Calculated properties

omeiite (OsAs2) was studied in r²SCAN, where its Debye sound velocity equals 3.81 km/s, its max. P-wave velocity VP over all directions equals 6.39 km/s, its speed of the slowest acoustic mode in its slowest direction equals 2.90 km/s, its polycrystalline acoustic impedance equals 63.0 MRayl and its amorphous limit of the lattice thermal conductivity at 300 K from the Cahill model equals 0.94 W/mK.